Calculated properties

DFT-PBEsol run on gallium(III) arsenide in No. 216, ordered alloy with Si substituting for 1 of 8 As atoms, neutral Ga8As7Si cell of symmetry F-43m, in tension along [111], other stresses relaxed (remark: not checked against measurements; earlier instabilities weren't tested) finished: ideal tensile strength (first peak of the true stress) = 13.3 GPa, engineering tensile strain at the peak stress = 17.5 %, change in the ideal tensile strength from the pure host's = 3.6 %
DFT-r2SCAN run on interstitial B at the Σ5 (310)[001] symmetric tilt grain boundary in bcc Mo, one B atom per 0.31 nm² of boundary, pulled along its normal at 0 K with the lateral lattice held, 52-site bicrystal 5.2 Å across at its narrowest with boundaries 13 Å apart (remark: not checked against measurements; usually a few % past an instability) finished: ideal tensile strength (the highest normal stress) = 31.4 GPa